amorphous In-Ga-Zn oxide (In:Ga:Zn = 3:1:1), In atom (bonded to 5 O; 2.92 Å from the defect) at interstitial H (charge -1; as H on metal; nearest metals In at 1.9 Å, In at 2.1 Å, In at 2.9 Å, In at 3.2 Å and In at 3.7 Å) / DFT (r2SCAN) (remark: such values missed their lab check, which had only other elements; a learned potential made the glass; usually not the lowest form at this charge; includes a lasting rearrangement of the glass) / quadrupole coupling C_Q of ¹¹⁵In 158 MHz / field-gradient asymmetry η 0.83
H-covered Si(001)-2×1 with rebonded SB steps, reaction BH3(g) + H* → BH2* + H2(g) (exchange with a surface group; the two bonds swap partners) at a surface Si atom that is rebonded to a step, 4.73 nm² cell / r2SCAN+rVV10 (remark: other bonds change too) / length of the new B-Si bond in the product 1.94 Å
low-density non-crystalline SiO$_{2}$, reaction Si-O + HF → Si-F + H-O of one molecule with one Si-O bond, at one 1.62 Å bond picked for a low transition state, with the attacked Si bonded to 4 O, and the leaving O to 2 Si at an angle of 129° to the bond / PBE0-D3(BJ) on r2SCAN+rVV10 geometries (remark: the same calculation in r2SCAN+rVV10 missed its lab check on reaction energies; the glass is a bond-switching model; the attacked bond doesn't fully break) / reaction energy (from the free gas and the empty glass, negative if favourable) 0.05 eV
5-layer stack of WSe2 in AbA BcB AbA BcB CaC stacking, sites lettered from the bottom, anions in capitals / DFT (LDA) (remark: not checked against measurements) / valence band maximum relative to the vacuum above -5.150 eV / conduction band minimum relative to the vacuum above -4.172 eV
underdense amorphous InGaZnO$_{4}$ of density 5.24 g/cm³, Zn atom (bonded to 5 O; 3.99 Å from the defect) at an O vacancy (charge 0; the missing O was bonded to 2 In, 1 Ga and 1 Zn; nearest metals Ga at 1.6 Å, Zn at 1.7 Å, In at 2.5 Å, In at 3.2 Å and Ga at 3.8 Å) / LAK on r2SCAN geometries (remark: such values missed their lab check; a learned potential made the glass) / quadrupole coupling C_Q of ⁶⁷Zn 7.9 MHz
a free-standing (101) film of 8 cation layers cut from polar orthorhombic (Pca21) ZrO2, polar axis c, with 1 × (NH2⁻ added on the positive face and H⁺ added on the negative face) per 37 Å² cell / r2SCAN+rVV10 (remark: not checked against measurements) / spacing between cation layers 1 and 2 (counted from the polarization's positive face) 1.666 Å / spacing between cation layers 2 and 3 (counted from the polarization's positive face) 1.866 Å / spacing between cation layers 3 and 4 (counted from the polarization's positive face) 1.834 Å / spacing between cation layers 4 and 5 (counted from the polarization's positive face) 1.836 Å / spacing between cation layers 5 and 6 (counted from the polarization's positive face) 1.799 Å / spacing between cation layers 6 and 7 (counted from the polarization's positive face) 1.926 Å
amorphous form of Ga$_{2}$O$_{3}$, Ga atom (bonded to 5 O; 3.87 Å from the defect) at an O vacancy holding one H (charge -1; as H on metal; the missing O was bonded to 3 Ga; nearest metals Ga at 1.8 Å, Ga at 1.9 Å, Ga at 2.4 Å, Ga at 3.3 Å and Ga at 3.6 Å) / LAK on r2SCAN geometries (remark: such values missed their lab check; a learned potential made the glass; metals trap two of the electrons, and in HSE06 such forms are almost never as stable as charge +1; the sign means little, as η is near 1) / quadrupole coupling C_Q of ⁷¹Ga -16.6 MHz
Ag_5 on Ru(0001)-(2×2)-O (0.25 ML, hcp sites), unreacted with the surface / DFT (PBEsol) (remark: the same calculation in r2SCAN+rVV10 missed its lab check; a larger cell may hold a lower, longer shape) / energy of the heaped or upright form less the flat-lying form 0.35 eV
cubic carbon (C) (space group Fd$\bar{3}$m, #227), substitutional Fe atom, net spin 1 μB at charge +1 and 0 μB at charge 0 / HISS (remark: such values missed their lab check) / relaxation energy (charge +1, from the geometry of charge 0) 0.06 eV / Huang Rhys factor (charge +1, from the geometry of charge 0) 0.52 / effective phonon energy (charge +1, along the +1/0 configuration coordinate) 123 meV / relaxation energy (charge 0, from the geometry of charge +1) 0.07 eV / Huang Rhys factor (charge 0, from the geometry of charge +1) 0.52 / effective phonon energy (charge 0, along the +1/0 configuration coordinate) 127 meV
*Al(C$_{2}$H$_{5}$)F → *Al(C$_{2}$H$_{5}$) + *F on the Al/Ni-terminated NiAl(110) facet / RPBE//rev-vdW-DF2 (remark: this method puts whole depositions too far uphill) / reaction energy (each species adsorbed separately) 0.66 eV
tetragonal dimolybdenum nitride (Mo$_{2}$N) (space group I4$_{1}$/amd, #141), Ag substitutional on N / PBEsol on r2SCAN geometries (remark: not checked against measurements; the host's order may not be its lowest; the perfect host can distort, which makes this less sure) / solution energy (against bulk Ag and N2) 7.81 eV
cubic ruthenium aluminide (RuAl) (space group Pm$\bar{3}$m, #221), Cu substituting for Ru at the (112) antiphase boundary, with a shift of 1/2[11-1], after sliding sideways from the ideal structure / PBEsol on r2SCAN geometries (remark: not checked against measurements) / segregation energy (on the site nearest the fault plane, negative if bound) 0.106 eV
polar Pca2₁ phase of HfO$_{2}$ with 3.12 cat.% Ba and compensating vacancies on 1.56% of O sites, (001) film at 0% biaxial strain, one quasi-random Hf31BaO63 cell, single domain, axis 1 the long one and 3 along the polarization as counted from fluorite / DFT (LDA) (remark: not checked against measurements) / elastic constant C44 93 GPa / elastic constant C55 94 GPa / elastic constant C66 129 GPa
gas-phase dissociative ionization e⁻ + nPr → C2H4⁺ + CH3 + 2 e⁻, parent molecule: propyl radical / CCSD(T)//ωB97X-D3(BJ) (remark: not checked against measurements) / thermochemical threshold energy at 0 K 11.41 eV
*AlH$_{3}$Cl → *AlH$_{3}$ + *Cl on the Al/Co-terminated CoAl(110) facet / harmonic transition-state theory on r2SCAN+rVV10//rev-vdW-DF2 (remark: the same calculation in rev-vdW-DF2 missed its lab check on barriers; the slab's lower magnetic state isn't used) / log10 of the forward rate constant in s⁻¹ (200 °C) 12.4 / log10 of the forward rate constant in s⁻¹ (300 °C) 12.4 / log10 of the forward rate constant in s⁻¹ (400 °C) 12.5 / log10 of the backward rate constant in s⁻¹ (300 °C, per site at unit coverages) 9.4
Pca2_1 Hf$_{0.5}$Zr$_{0.5}$O$_{2}$ (011) slab in vacuum (8 cation layers), polar axis c, Hf and Zr in alternate planes, with 1 × (3 O replaced by 2 N) on each face per 37 Å² cell / r2SCAN+rVV10 (remark: not checked against measurements) / mean cation Bader charge in cation layer 7 (counted from the polarization's positive face) 2.57 e / mean cation Bader charge in cation layer 8 (counted from the polarization's positive face) 2.52 e
the aqueous oxidation of the Si-Si bond of SiH(SiH3)2-SiH3 (a cluster model of silicon) by H2O2 with HF, 3 further explicit waters, etchant at 1 mol/L, its parts already together, multistep oxidation / B3LYP-D4/C-PCM (remark: this method missed its lab check) / Gibbs energy rise at 25 °C (between the two points that set ωB97M-V's barrier) 123.7 kJ/mol
W on an outer site of N in free-standing monolayer WSi2N4 / hybrid DFT (HSE06) / most stable charge with Fermi level in mid gap 0.00 e / highest stable charge 0.00 e / lowest stable charge -1 e
In-Ga-Zn oxide (amorphous, 3:1:2 metal atomic ratio), O atom (bonded to 2 In, 1 Ga and 1 Zn at 1.87 to 2.34 Å), defect-free, quenched sample 6 / LAK on r2SCAN geometries (remark: such values missed their lab check; a learned potential made the glass; the sign means little, as η is near 1) / quadrupole coupling C_Q of ¹⁷O 2.19 MHz
N dopant at the O site of amorphous Ga-Zn-O with cation ratio Ga:Zn = 5:1, at an O site originally bonded to Ga at 1.90 Å, Ga at 1.92 Å, Zn at 2.01 Å, Zn at 2.12 Å, Fermi level at the conduction band minimum, against ½N2 and ½O2 / DFT (r2SCAN) (remark: a learned potential made the glass; not checked against measurements, and a related check on crystals missed; one site in one model) / formation energy (charge +1) 6.12 eV / formation energy (charge -1) 3.46 eV
Si$_{32}$C$_{16}$O$_{48}$H$_{32}$ supercell representing OSG (SiCOH) with one CH$_{2}$ bridge per three oxygen bridges, reaction Si-C + HF → Si-F + H-C of one molecule with one Si-C bond, at one 1.86 Å bond picked for a low transition state, with the attacked Si bonded to 2 O and 2 C, and the leaving C to 2 H and 2 Si at angles of 105°, 106° and 126° to the bond / PBE0-D3(BJ) on r2SCAN+rVV10 geometries (remark: the same calculation in r2SCAN+rVV10 missed its lab check on reaction energies; the glass is a bond-switching model) / reaction energy (from the free gas and the empty glass, negative if favourable) -1.24 eV
surface-bound SiClI on silicon-terminated Mo$_{3}$Si(110) / RPBE//rev-vdW-DF2 (remark: the same calculation in rev-vdW-DF2 missed its lab check) / formation energy (against HCl(g), SiH4(g), HI(g) and H2(g)) -1.90 eV
F occupying the oxygen site in amorphous 1:3:6 In-Ga-Zn oxide / HISS (remark: a learned potential made the glass; not checked against measurements; some of its traps are shallow in r2SCAN, and may ionise in a larger cell) / standard deviation over sites of the transition level (+1/-1) 0.20 eV
bare Co(0001) surface, C atom (bonded to F and 2 C, and to Co of the surface) of intact adsorbed hexafluorobutadiene, coverage 1.19 per nm² / r2SCAN+rVV10 / bond length C-F 1.35 Å / shortest bond length C-C 1.43 Å / longest bond length C-C 1.44 Å / bond length C-Co (to the surface) 1.97 Å / height above the adsorbate-free surface's top heavy atom 2.2 Å